Calculated properties

Formula, Symmetry, Case, Functional, DOS within ~0.4 eV of E_F [states/eV per atom]
GaAs, P-3m1, "neutral Ga vacancy, 36-atom cell", DFT (PBE), 0.516